DFT results

Task: estimate the r2SCAN+U result for FePO4 (P63mc).
Answer: m<sub>e</sub>* in the ab plane 7.2 m0 and electron m* (∥ c) 4.3 m0

Q: What does r²SCAN give for La3Ru2Si4 (C2/m)?
A: The formation energy is -0.80 eV atom⁻¹.